First-principles data

r2SCAN+rVV10 predicts that the reaction [C4H11N]* + HfCl4 → [C4H11N]·HfCl4* at a full inhibitor layer of butylamine (bound by BuNH2 → C4H11N*; 1.7 per nm²) on a-Si₃N₄ surface bearing 4.3 NH₂ groups and 4.3 NH groups per nm² (cell footprint 1.16 nm²) (remark: not checked against measurements; its edge-sharing tetrahedra may be unusually reactive; one patch of a glass that a learned potential made; the reference layer relaxed to a lower form; the separated products may be too high; the slab has a lower form) has a ΔE, separated reactants → separated products of 0.70 eV.

r2SCAN+rVV10 predicts that the reaction Ru(EtCp)* + H2 → RuH* + EtCpH on amorphous SiO2 with 4.1 OH per nm², carrying the product of O-H* + Ru(EtCp)(dmpd) → O-Ru(EtCp)* + Hdmpd (cell footprint 1.45 nm²) (remark: not checked against measurements; one patch of a glass that a learned potential made; the precursor's own reaction is doubtful; the reference surface isn't in its lowest form; the reference surface relaxed to a lower form; the slab has a lower form) has an energy of the adsorbed products relative to the separated reactants of -0.10 eV.

RPBE//r2SCAN+rVV10 predicts that the reaction Hf(NO3)4 → HfN4O12* (with its ring open) on bare Co(0001) (0.84 nm² cell) (remark: not checked against measurements) has a reaction energy from the separated reactants to the adsorbed products, with the surface annealed of -1.25 eV.

r2SCAN+rVV10//rev-vdW-DF2 gives the surface reaction CF₂O_ads → CF₂_ads + O_ads on single-crystal Cu(111) (remark: not checked against measurements) a ΔEr (each adsorbed species calculated separately) of 0.98 eV.